Calculated properties

We ran r2SCAN meta-GGA on a (100) slab of monoclinic AlAu₈ (space group C2/m) (13.2 Å film) and found that its surface formation energy is 1.06 J m-2.

When the (001) surface of Mg8Ga (space group I4/mmm) (6.6 Å film) is calculated with WC (remark: doubtful: it includes the strain energy of another functional's geometry), the surface formation energy is 0.88 J m-2.

We ran DFT (PBEsol) on Fe substituting for Co (site 2 of 3) in Co5Al4Ge (space group P4/mmm) (1 in 20) and found that its substitution energy E_sub is 0.29 eV.

We ran DFT (PBEsol) on the (010) surface of V3Cu (space group Cmmm) (9.7 Å film) and found that its E_vac − E_F is 4.54 eV.

We ran vdW-DF3-opt2 on La4AgAl (space group P4/mmm) (remark: doubtful: it includes the strain energy of another functional's geometry) and found that its formation enthalpy is -0.19 eV per atom.

We ran HISS on a (110) slab of tetragonal NiIr₄Y₅ (space group P4/mmm) (4.7 Å film) and found that its E_vac − E_F is 3.23 eV.

When a (010) slab of monoclinic BiLuO₄ (space group C2/c) (16.4 Å film) is calculated with r2SCAN+D4, the electron affinity χ is 6.30 eV.

When monoclinic NiZr₂GeSi (space group C2/m) is calculated with DFT (PBEsol), the density of states within about 0.4 eV of the Fermi energy is 0.544 states/eV per atom, the Voigt–Reuss–Hill shear modulus is 78.36 GPa, the VRH Young's modulus is 202.2 GPa, the Hill-averaged Poisson ratio is 0.290, the aggregate compressional wave velocity V_P is 6.126 km/s and the isotropic aggregate V_S is 3.329 km/s.

We ran r2SCAN meta-GGA on the (100) surface of Cs2AsF5 (space group I4mm) (6.6 Å film) and found that its electron affinity χ is 1.13 eV.

When Hg2Zn2SeTe3 (space group P3m1) is calculated with DFT (PBEsol), the formation enthalpy is -0.27 eV per atom.

When a (0001) slab of rhombohedral Al₄Cu (space group R3̄m) (11.1 Å film) is calculated with r2SCAN meta-GGA, the average distance from each atom to its closest neighbor is 2.663 angstrom, the slab thickness between the outermost nuclei is 8.617 angstrom and the separation of the closest pair of atoms is 2.573 angstrom.

We ran DFT (PBEsol) on a (100) slab of tetragonal Pt₃Rh (space group I4/mmm) (5.8 Å film) and found that its E_vac − E_F is 5.64 eV.